First-principles data

| crystal | space group | case | method | remark | result |
|---|---|---|---|---|---|
| scandium oxysulphide | P6<sub>3</sub>/mmc, hexagonal | S-site vacancy | r²SCAN with HSE06 band edges | further charges may be stable | unpaired-spin count for q = +2 0.00; unpaired-spin count for q = +1 1; unpaired-spin count for q = 0 0.00 |
| scheelite strontium tungsten oxide | - | Cl dopant on an O site | r²SCAN with HSE06 band edges | - | unpaired-spin count for q = +1 0.00; unpaired-spin count for q = 0 1 |
| tetragonal barium titanium oxide | P4mm, tetragonal | Ni dopant on a Ba site | r²SCAN with HSE06 band edges | further charges may be stable; By its imaginary polar vibration the perfect crystal would distort at 0 K, and these numbers are for the undistorted form | unpaired-spin count for q = +2 2; unpaired-spin count for q = +1 1; unpaired-spin count for q = -1 1 |
| BeZnGe<sub>2</sub>N<sub>4</sub> | I-4, tetragonal | Ge-site vacancy, crystallographic site 2d, (x, y, z) = (0, 0.5, 0.75) | r²SCAN with HSE06 band edges | further charges may be stable | unpaired-spin count for q = -2 2; unpaired-spin count for q = -3 1; unpaired-spin count for q = -4 0.00 |
| Sr2GaSiP | P21/m | N on Si's site | r²SCAN+rVV10 with HSE06 band edges | - | unpaired-spin count for q = +1 0.00; unpaired-spin count for q = 0 1; unpaired-spin count for q = -1 0.00 |
| WO<sub>8</sub>P<sub>2</sub> | C2/m, monoclinic | interstitial Li | r²SCAN+rVV10 with HSE06 band edges | further charges may be stable | unpaired-spin count for q = +1 0.00; unpaired-spin count for q = 0 1 |
| Li2In2SiSe6 | Cc | In on Si's site | r²SCAN+rVV10 with HSE06 band edges | - | unpaired-spin count for q = +1 0.00; unpaired-spin count for q = 0 1; unpaired-spin count for q = -1 0.00 |
| TiMg<sub>3</sub>BaN<sub>4</sub> | Cm, monoclinic | Ba-site vacancy | r²SCAN with HSE06 band edges | - | unpaired-spin count for q = -1 1; unpaired-spin count for q = -2 0.00 |
| K<sub>6</sub>Si<sub>2</sub>O<sub>7</sub> | P2<sub>1</sub>/c, monoclinic | N dopant on an O site, at (0, 0, 0), Wyckoff 2a | r²SCAN with HSE06 band edges | - | unpaired-spin count for q = +1 2; unpaired-spin count for q = 0 1; unpaired-spin count for q = -1 0.00 |
| wurtzite-derived Mg<sub>2</sub>PN<sub>3</sub> | - | Li dopant on a Mg site | r²SCAN with HSE06 band edges | further charges may be stable | unpaired-spin count for q = 0 1; unpaired-spin count for q = -1 0.00 |
| ZnY<sub>2</sub>S<sub>4</sub> | Pnma, orthorhombic | Mg dopant on an Y site, at (0, 0, 0), Wyckoff 4a | r²SCAN with HSE06 band edges | - | unpaired-spin count for q = +3 0.00; unpaired-spin count for q = 0 1; unpaired-spin count for q = -1 0.00 |
| AlSr<sub>2</sub>BaO<sub>4</sub>F | I4/mcm, tetragonal | S dopant on a F site | r²SCAN with HSE06 band edges | - | unpaired-spin count for q = 0 1; unpaired-spin count for q = -1 0.00 |